cubic BAs (F-43m), Sc on B's site by r2SCAN with HSE06 band edges → lower limit of the stable charge states 0.00 e
InAlP2 (P-4m2), interstitial Mo by r2SCAN with HSE06 band edges (remark: a lower state may be missing) → lower limit of the stable charge states 0.00 e
hexagonal La2O3 (P-3m1), Ba on La's site by DD-RSH-CAM (remark: a further charge may be stable; this method missed its lab check) → lower limit of the stable charge states -1 e
Al7BN8 (Cm), Sc-for-Al substitution (ScAl), ordered alloy, Wyckoff position 4b, coordinated by 4 N at an average distance of 1.90 Å by DD-RSH-CAM (remark: a charge may not be stable; the carriers may be the host's own; a further charge may be stable) → lower limit of the stable charge states -4 e
rhombohedral MoS2, Ag-for-Mo substitution (AgMo) by HSE06 (remark: a charge may not be stable; a lower state may be missing) → lower limit of the stable charge states -2 e
ZrSiO4 (I41/amd), interstitial Au by r2SCAN with HSE06 band edges (remark: a lower state may be missing; the guest may have taken a host atom's site; the carriers may be the host's own; a further charge may be stable) → lower limit of the stable charge states -1 e
GaAlSb2 (P-4m2), Pd-for-Ga substitution (PdGa), chemically ordered alloy by r2SCAN+rVV10 with HSE06 band edges (remark: a charge may not be stable; a further charge may be stable) → lower limit of the stable charge states -2 e
ScAl7N8 (Cm), vanadium-for-Al substitution, ordered alloy, Wyckoff position 2a, coordinated by 4 N at an average distance of 1.91 Å by DD-RSH-CAM (remark: a charge may not be stable; this method missed its lab check) → lower limit of the stable charge states -2 e